Computed values

Ag₆SiSO₈ (I4₁/amd); r2SCAN+D3(BJ); formation energy -1.09 eV per atom
TiVO4 (Pmc21); DFT-PBEsol; formation energy -2.73 eV per atom
lithium tin sulfide (LiSnS₂) (R-3m); PET-MAD-S 1.6 (machine-learned potential); formation energy -0.84 eV per atom
BiSb5Se6Te3 (Cm), sheet, 1 layer; rMS-RPBEl (remark: doubtful: it includes the strain energy of another functional's geometry); formation energy -0.17 eV per atom